trigonal Cd2YbSb2(0001) slab (#164), top layer Cd, then Sb by r²SCAN+rVV10 => perpendicular relaxation of the outermost cadmium atoms away from the slab's central plane -0.32 Å
monoclinic WSiO5(1 0 -1) slab (#15), top layer a half layer of SiO, then O by r²SCAN => perpendicular relaxation of the outermost oxygen atoms away from the slab's central plane 0.51 Å, perpendicular relaxation of the outermost silicon atoms away from the slab's central plane -1.65 Å
tetragonal Nb2La3N5Se2(1 0 1) slab (#139), top layer a half layer of La, then N by r²SCAN => perpendicular relaxation of the outermost lanthanum atoms away from the slab's central plane -0.47 Å
orthorhombic SnP4O12(0 1 0) slab (#60), top layer SnP2O4, then 2 O by r²SCAN => perpendicular relaxation of the outermost tin atoms away from the slab's central plane -1.03 Å, perpendicular relaxation of the outermost phosphorus atoms away from the slab's central plane -0.62 Å